## HI* → H* + I* on C6H6-precovered Mo(110) (1.7 C6H6/nm²), supercell area of 1.75 nm²
harmonic transition-state theory on rev-vdW-DF2 results
remark: this method missed its lab check on clean surfaces' barriers; any barrier to entering the layer is left out
common logarithm of the reaction probability per surface collision from the gas phase at 300 °C, layer blocking not included: 0.0

## the reaction Ru(C6H6)(tmm)* → Ru(C6H6)* + tmm* on Ru(0001) precovered with 7.5 CO per nm², 1.59 nm² cell, tmm: trimethylenemethane
harmonic transition-state theory on RPBE//rev-vdW-DF2 results
remark: the path may rise further; only an estimate, as no saddle converged; may be too fast, as any rise to the separated fragments isn't counted
common logarithm of the reaction probability per surface collision from the gas phase at 300 °C, layer blocking not included: -61.1